DFT results

Within r2SCAN, a (111) slab of Ga$_2$Au (approx. thickness 7 Å, Al instead of the outermost Ga) is found to have an electron work function of 4.3 eV. The (110) surface of TiNiCuZn [P4mm] (8.6 Å film) was studied in PBE, where its electron work function equals 4.2 eV. Within PBE, Sn substituting for Sb (next to 1 S) in a sheet of Sb4S3Te3 (1 in 8) (remark: doubtful) is found to have an electron work function of 5.6 eV. The (110) surface plane of orthorhombic TiHfSi$_4$ [F222, no. 22] (8.5-Å-thick slab) was studied in PBE, where its electron work function equals 4.2 eV. The (010) surface plane of rhombohedral NbTaC$_2$ [R-3m, no. 166] (6.3-Å-thick slab) was studied in PBE, where its electron work function equals 4.2 eV. The (001) surface plane of naquite (FeSi) (11.0-Å-thick slab) was studied in optB86b-vdW (remark: doubtful), where its electron work function equals 4.8 eV. The (100) surface of C54 TiGe2 [Fddd] (6.2 Å film) was studied in PBEsol, where its electron work function equals 4.1 eV. Within PBE, the (100) surface plane of orthorhombic VNbAsP [Imm2, no. 44] (5.0-Å-thick slab) is found to have an electron work function of 4.1 eV. As substituting for Te in a sheet of HfSeTe (25% As doping) was studied in PBE (remark: doubtful), where its electron work function equals 5.4 eV. The (100) surface plane of orthorhombic MoNb$_2$N$_3$ [Cmcm, no. 63] (8.8-Å-thick slab) was studied in r2SCAN+D3(BJ)-ATM, where its electron work function equals 3.9 eV. The (100) surface of TiNbB2 [Pmn21] (9.3 Å film) was studied in PBEsol, where its electron work function equals 3.9 eV. Within PBE, the (100) surface plane of orthorhombic PdPtGeSi [Pmn2$_1$, no. 31] (3.6-Å-thick slab) is found to have an electron work function of 4.7 eV. Within r2SCAN, the (010) surface plane of orthorhombic TiSi [Cmmm, no. 65] (12.3-Å-thick slab) is found to have an electron work function of 3.5 eV. The (100) surface plane of tetragonal Ga$_3$Zr [I4/mmm, no. 139] (9.7-Å-thick slab) was studied in vdW-DF-cx, where its electron work function equals 4.3 eV. A nanosheet of trigonal SnSTe [P3m1, no. 156] (3-layer-thick film) was studied in PBEsol+D3(BJ)+SOC (remark: doubtful), where its electron work function equals 4.9 eV. The (010) surface plane of orthorhombic Zr$_2$Hf$_3$N$_5$ [Immm, no. 71] (6.8-Å-thick slab) was studied in PBEsol, where its electron work function equals 2.2 eV.